Formula, System, Theory, Result
gaseous IrCl3(OH)⁻, "triplet, anion of: trichloro(hydroxo)iridium", ωB97X-D3(BJ), length of the shortest bond between central Ir and ligand Cl 2.270 angstrom; longest Ir(center)–Cl(ligand) distance 2.300 angstrom; Ir–O interatomic distance 1.923 angstrom; smallest chlorine–iridium–chlorine angle 91 deg; maximum bond angle θ(Cl-Ir-Cl) 177 deg; smallest angle subtended at iridium by its chlorine and oxygen neighbours 88 deg
gaseous IrCl3(NH2), name: amidotrichloroiridium, ωB97X-D3(BJ), length of the shortest bond between central Ir and ligand Cl 2.205 angstrom; longest Ir(center)–Cl(ligand) distance 2.250 angstrom; Ir–N interatomic distance 1.834 angstrom; smallest chlorine–iridium–chlorine angle 95 deg; maximum bond angle θ(Cl-Ir-Cl) 161 deg; smallest angle subtended at iridium by its chlorine and nitrogen neighbours 90 deg